With HSE06, we obtain for ZnAlSiAsTe3 [Cm] a calculated least direct gap of 0.51 eV, a density of 4.91 g/cm³ and an energy above competing phases of 80 meV/atom.